transition-state theory on r2SCAN+rVV10 run on OH-terminated amorphous SiO2 (4.1 OH nm⁻²), reaction O-H* + MoCl5 → O-MoCl4* + HCl at a full inhibitor layer of (dimethylamino)trimethylsilane (bound by SiMe3(NMe2) + H* → SiC3H9* + C2H7N; 2.8 per nm²), 1.45 nm² surface unit cell, gas-phase pressure of 10 Pa (remark: not checked against measurements; an unconfirmed saddle; one patch of a glass that a learned potential made; the separated products may be too high; the slab has a lower form; with estimated vibrations) finished: common logarithm of the net per-site reaction rate in s⁻¹ at 250 °C, competition from other reactions ignored = -17.0, common logarithm of the net per-site reaction rate in s⁻¹ at 400 °C, competition from other reactions ignored = -13.4, common logarithm of the net per-site reaction rate in s⁻¹ at 550 °C, competition from other reactions ignored = -11.0